## SnSiGe2O8 (P2)
MS2 results
remark: doubtful: it includes the strain energy of another functional's geometry
ΔH_mix relative to SnGe₃O₈ (P2) and SnSi₃O₈ (P2): -8.825 meV per atom